formula; space group; case; method; remark; result
Mg2CdPb; F-43m; -; PBE; doubtful; mean Fermi velocity 8.501 10⁵ m/s
BePbSTe; R3m; -2.4% uniaxial strain along [11-20]; rev-vdW-DF2; -; "mean Fermi velocity 10.96 10⁵ m/s; energy relative to the unstrained cell 0.009 meV/atom; uniaxial stress, positive in tension -0.834 GPa"
AgGaOSe; Pmm2; at 2 GPa; LDA; doubtful; mean Fermi velocity 5.962 10⁵ m/s
NbCu; P63/mmc; -; PBE; -; mean Fermi velocity 2.851 10⁵ m/s
LiInTe2; R-3m; -; PBE; -; mean Fermi velocity 3.726 10⁵ m/s
NiCoO2; R-3m; -; r²SCAN; -; mean Fermi velocity 3.604 10⁵ m/s
LaIn3; Pm-3m; -; PBEsol; doubtful; mean Fermi velocity 5.798 10⁵ m/s
NaHg3; Pm-3m; on the lattice of NaPb3; AM05; doubtful; mean Fermi velocity 9.318 10⁵ m/s
CoZnO2; P3m1; +0.75% biaxial strain in the (0001) plane; PBE; not the ground state; "mean Fermi velocity 1.030 10⁵ m/s; largest spin moment on one atom 2.390 μB; energy relative to the unstrained cell 0.514 meV/atom; mean in-plane stress, positive in tension 1.460 GPa"
TaN; P63mc; at 8 GPa; PBEsol; doubtful; mean Fermi velocity 2.949 10⁵ m/s
MoW3; Fm-3m; -; PBE; doubtful; mean Fermi velocity 5.244 10⁵ m/s
Ta2MoLi; Fm-3m; on the lattice of Ta2MoZn; r²SCAN; doubtful; mean Fermi velocity 3.992 10⁵ m/s